r2SCAN+rVV10 run on wurtzite-type CoO(0001) surface with a bridging OH coverage of 5.7 nm⁻² (model of the native oxide of Co), reaction Mo(cht)(CO)3 → C10H7MoO3* + H* (by C-H scission, and then H2O leaves to the gas, taking the surface's OH with it; Mo(cht)(CO)3 = tricarbonyl(cycloheptatriene)molybdenum), 1.40 nm² cell (remark: this method missed its lab check on barriers; a lower path may exist) finished: transition-state level, with the zero of energy at the separated reactants = 0.21 eV
rev-vdW-DF2//r2SCAN+rVV10 run on bare ruthenium(0001), reaction [C8H17S]* + Ru(EtCp)2 → EtCp* + [C8H17S]Ru(EtCp) (Ru(EtCp)2 = bis(ethylcyclopentadienyl)ruthenium) at a full inhibitor layer of 1-octanethiol (bound by OctSH → C8H17S* + ½ H2; 5.7 per nm²), less one molecule per cell,, 1.57 nm² cell (remark: not checked against measurements; a higher saddle may lie on the way; an inhibitor lifts off the surface, over an unknown barrier; from a constrained structure, not a true saddle; includes a rearrangement of the surface; the reference layer relaxed to a lower form; the top may be a constrained point on the way into the layer) finished: transition-state level, with the zero of energy at the separated reactants = 2.97 eV, activation energy from the adsorbed state = 3.46 eV
optB88-vdW//r2SCAN+rVV10 run on bare Cu(111), reaction Ru(chd)(CO)3 → Ru(CO)3* + chd* (Ru(chd)(CO)3 = tricarbonyl(1,3-cyclohexadiene)ruthenium) at a full inhibitor layer of 3-hexyne (bound by hexyne → C6H9* + ½ H2; 2.7 per nm²), less one molecule per cell,, 1.48 nm² cell (remark: not checked against measurements; the inhibitors move aside, over an unknown barrier; the top may be a constrained point on the way into the layer) finished: transition-state level, with the zero of energy at the separated reactants = -0.42 eV, inhibitor-induced shift in transition-state energy (inhibited minus uninhibited surface, each at its best site) = 0.20 eV
rev-vdW-DF2//r2SCAN+rVV10 run on clean TiN(100) surface, reaction [C7H8N]* + MoO2Cl2 → Cl* + [C7H8N]MoO2Cl at a full inhibitor layer of p-toluidine (bound by toluidine → C7H8N* + ½ H2; 5.6 per nm²), less one molecule per cell,, 1.78 nm² cell (remark: not checked against measurements; from a constrained structure, not a true saddle; the top may be a constrained point on the way into the layer) finished: transition-state level, with the zero of energy at the separated reactants = 1.52 eV